Simulation summary

With harmonic transition-state theory on RPBE//rev-vdW-DF2, we obtain for the reaction HCOOH* → HCOO* + H* on Ru(0001) precovered with 1.3 chd per nm² (1.59 nm² cell, chd: 1,3-cyclohexadiene) (remark: the search may have missed a lower arrangement of the layer; any barrier to entering the layer is left out) a log10 γ (reaction probability per gas-phase collision with the surface, no blocking by the layer, 300 °C) of -4.6.